Calculations on Mn₂PuO₆ (Pnnm) with DFT-HSE06 yield a calculated electronic band gap of 1.27 eV.